Calculated properties

At the PBE level, a nanosheet of Na2ReIBr5 (remark: doubtful: it includes the strain energy of another functional's geometry) shows a mixing energy relative to isostructural Na2ReI6 and Na2ReBr6 sheets of 1.534 meV atom⁻¹. At the MACE-MPA-0 (machine-learned potential) level, a sheet of Na2ReI3Br3 (remark: doubtful: the cell and its end members may not have kept one structure) shows a mixing energy relative to isostructural Na2ReI6 and Na2ReBr6 sheets of -1.090 meV atom⁻¹. At the PBE level, a nanosheet of Na2ReI4Br2 (remark: doubtful: it includes the strain energy of another functional's geometry) shows a mixing energy relative to isostructural Na2ReI6 and Na2ReBr6 sheets of 1.440 meV atom⁻¹.